{"compound": "gaseous SiH3(NEt2)", "system": "name: (diethylamino)silane", "method": "ωB97M-V//ωB97X-D3(BJ)", "N 2p character of the vertically ionized orbital [%]": 68, "H 1s character of the vertically ionized orbital [%]": 18, "C 2p character of the vertically ionized orbital [%]": 10, "RMS radius of the orbital vacated by vertical ionization [Å]": 1.7}
{"compound": "gaseous TiCl(OMe)⁺", "system": "doublet, cation of: chloro(methoxo)titanium", "method": "ωB97X-D3(BJ)", "Ti–Cl separation [Å]": 2.164, "Ti–O separation [Å]": 1.709, "Cl–Ti–O angle [°]": 130}
{"compound": "CH3C(C)C(CH2)CH3(a) → CH3C(CH2)C(C)CH2(a) + H(a) on the Ru(10-15) facet", "method": "rev-vdW-DF2", "remark": "this method missed its lab check", "activation energy from the adsorbed reactant [eV]": 0.13}
{"compound": "the gas-phase ion-pair formation e⁻ + PtOCl → PtO⁺ + Cl⁻ + e⁻", "method": "CCSD(T)//ωB97X-D3(BJ)", "remark": "not checked against measurements; some of this molecule's thresholds have a large triples correction; a ground state's spin is unsure", "thermochemical threshold Eth(0 K) [eV]": 9.70}